Simulation summary

At the r2SCAN on r2SCAN+rVV10 geometries level, reacted 1,3-dimethylimidazol-2-ylidene (turned into C5H9N2 (with H from the slab, with no bond to the surface)) on (101) surface of α-cristobalite SiO2 with a single-silanol density of 4.9 nm⁻² (adsorption density 0.61 nm⁻²) (remark: other products may be lower) shows a vacuum-level shift upon adsorption (vs. the adsorbate-free surface) of -0.98 eV.